With LAK on r²SCAN geometries, we obtain for an O atom (bonded to 1 In and 2 Zn; 1.71 Å from the defect) at interstitial H (charge +1; as a hydroxyl; nearest metals Zn at 2.5 Å, In at 2.6 Å, In at 2.6 Å, Zn at 2.7 Å and In at 2.8 Å) in indium zinc oxide (amorphous, 2 In per 1 Zn) (remark: such values missed their lab check; a learned potential made the glass) a nuclear quadrupole coupling constant C_Q of ¹⁷O of 4.42 MHz.